Compound, System, Theory, Remark, ¹¹B Fermi contact term A_iso [MHz], ¹¹B anisotropic hyperfine constant b (A∥ = a + 2b) [MHz]
c-boron nitride, "H–vacancy defect pair (H_i–V_B), charge -1, spin 1/2, about Cs symmetry, nucleus: B with 4 N at 1.53 to 1.58 Å, 1.53 Å from the atom with the most spin, mean of 2 alike", r2SCAN on HSE06 geometries, in a test radical the isotropic part was over 25% off the all-electron value, -19.9, 2.59